Calculated properties

crystal, case, theory, remark, "impurity segregation energy from substitutional solution in bulk ruthenium, energetically most favourable site (negative if bound) [eV]"
hcp-Ru STGB (10-11)[1-210] with Al solute, one solute atom per 0.66 nm², PBEsol, the same calculation in r2SCAN missed its lab check, -0.51